First-principles data

| Compound | Symmetry | Case | Functional | Result |
|---|---|---|---|---|
| K13Sc24S40 | Cm | - | r²SCAN+rVV10 | energy of formation -2.1 eV/atom |
| La3TaS7 | P63 | calcium at the lanthanum position | the study of a defect (r²SCAN, against HSE06's band edges, with one trapped carrier's self-interaction removed) | defect's formation energy in mid-gap, under the growth that favours it 0.84 eV |
| Sr3Sc2O6 | I4/mmm | - | r2SCAN meta-GGA | shear modulus 55 GPa; Young's modulus 141 GPa |
| As2S3 | Pmn21 | - | r²SCAN+rVV10 | hole mass in the lightest direction 1.05 mₑ; hole mass in the heaviest direction 2.83 mₑ; distance from the holes' edge to the other spin's 0.00 eV; holes' distance to the next band at their edge 0.53 eV |
| GaSiSe(10-10) slab | P63mc | - | r²SCAN+D4 | surface energy 0.9 J/m2 |
| BaSrTiO4 | P4/nmm | - | HSE06 hybrid DFT | net moment 0.0 μB/atom |
| Cd3Sb2O6(100) slab | P-1 | - | r2SCAN meta-GGA | surface energy 0.1 J/m2 |
| Y5Bi4Se | I4/m | - | r²SCAN+rVV10 | shear modulus 40 GPa; Young's modulus 98 GPa |